Simulation summary

Q: What does rVV10 give for hexagonal palladium nickel phosphide PdNiP (P-62m)?
A: The energy of formation is -0.36 eV per atom.